According to the study of adsorption in HSE06+D4 (starting from r2SCAN+rVV10's structures), the trigonal BiGeTe3(0001) surface (P-31m) has an adsorption energy of CO by HSE06+D4 of -0.10 eV. At the DFT (r2SCAN) level, trigonal Mn5Ge (P-3m1) shows a net magnetic moment of 0.6 μB per atom.